| formula | case | theory | remark | reaction energy from the separated reactants to the adsorbed products [eV] |
|---|---|---|---|---|
| aminated monoclinic HfO2(001), with 3.8 bridging NH2 and 3.8 bridging OH per nm² | reaction [C4H9S]* + HfCl4 → Cl* + [C4H9S]HfCl3 at a full inhibitor layer of butanethiol (bound by BuSH + NH2* → C4H9S* + NH3; 3.8 per nm²), less one molecule per cell,, 1.06 nm² cell | HSE06-D3(BJ)//r2SCAN+rVV10 | not checked against measurements; in the adsorbed product the ligand only bridges to the surface; the slab has a lower form | -1.59 |